Computed values

## In$_{4}$Ga$_{4}$SeTe$_{7}$ [Pm], neutral vacancy on the Ga sublattice (VGa) (site 1 of 4), 32-atom simulation cell, with respect to the elemental phases
DFT (LDA) results
remark: doubtful: it includes the strain energy of another functional's geometry
defect formation energy: 1.65 eV

## SrPd$_{2}$GaSi (strontium palladium gallium silicide) [P4/nmm]
MS-PBEl results
D(E) averaged from about 0.4 eV below to about 0.4 eV above E$_{F}$: 0.535 states/eV per atom

## CaAgGe2 [Pnma], (001) surface, 11.1 Å film
DFT (LDA) results
D(E) averaged from about 0.2 eV below to about 0.2 eV above E$_{F}$: 0.300 states/eV per atom

## CdZn$_{2}$Se$_{3}$ (cadmium zinc selenide) [P2$_{1}$/m], two-dimensional structure, 2-layer slab
r2SCAN+D3(BJ) results
electron affinity (EA): 4.02 eV

## Cs$_{2}$ThBrI$_{5}$ [I4mm], Ra substitutional on Cs (RaCs), 1/8 substitution
mTASK results
calculated widest gap in the density of states around E$_{F}$: 4.660 eV
calculated energy gap between occupied and unoccupied states: 0.000 eV

## La2PdZn4Ga3 [P-4m2], neutral Zn interstitial, 30-atom cell, from the pure elements
hybrid DFT (HSE06) results
remark: doubtful: it includes the strain energy of another functional's geometry
defect formation energy: 1.24 eV

## Ti3IrCo2 [P4/mmm], neutral Ti vacancy (13-fold site), 24-atom cell
DFT-PBEsol results
remark: doubtful: a label or description may not fit the structure that was computed
total magnetic moment per cell: 5.161 Bohr magnetons

## Fe$_{2}$Ga$_{2}$S$_{5}$ (iron gallium sulfide) [P$\bar{3}$m1], two-dimensional structure, 1 layer thick
rVV10 results
remark: not the ground state
energy of cleavage: 0.34 J/m2

## Y$_{2}$S$_{2}$Se(100) slab [Immm], t$_{film}$ = 12.0 Å
DFT (r2SCAN) results
calculated minimum vertical band gap: 1.827 eV

## Ag$_{3}$NbSe$_{2}$Te$_{2}$ [Cmm2], neutral Ag antisite on the Nb site (AgNb), 32-atom host supercell
WC results
remark: doubtful: the moment doesn't fit the electron count, so bands are partly filled on this k-mesh
total magnetic moment per cell: 2.302 Bohr magnetons
highest spin magnetic moment among all atomic sites: 0.388 Bohr magnetons

## NaRhS$_{2}$ (sodium rhodium sulfide) [P$\bar{3}$m1], (10$\bar{1}$0) facet, t$_{film}$ = 9.3 Å
hybrid DFT (HSE06) results
calculated E$_{g}$: 1.15 eV

## InPO$_{4}$ [I4$_{1}$/amd], neutral vacancy on the P sublattice (VP), 36-atom host supercell
DFT (LDA) results
calculated widest gap in the density of states around E$_{F}$: 1.175 eV
calculated energy gap between occupied and unoccupied states: 0.414 eV
measured: undoped InPO4 (orthorhombic, Cmcm): band gap 4.5 eV

## In$_{2}$Ga$_{2}$Al$_{2}$P$_{3}$Sb$_{2}$As [P1]
PET-OMat-S (machine-learned potential) results
atomic volume: 26.0 Å^3/atom

## Sc$_{3}$SnCN [P$\bar{3}$m1], neutral Sc antisite on the Sn site (ScSn), 36-atom simulation cell, with respect to the elemental phases
optB88-vdW results
remark: doubtful: it includes the strain energy of another functional's geometry
defect formation energy: 1.37 eV

## BaSrBiF$_{2}$ (barium strontium bismuth fluoride) [I4mm], (100) facet, t$_{film}$ = 8.2 Å
DFT (r2SCAN) results
remark: doubtful: it includes the strain energy of another functional's geometry
surface energy σ: 0.67 J/m2

## CuGeNO(010) slab [Pmc2$_{1}$], t$_{film}$ = 13.5 Å
PBEsol+D3(BJ) results
remark: doubtful: it includes the strain energy of another functional's geometry
surface energy σ: 1.52 J/m2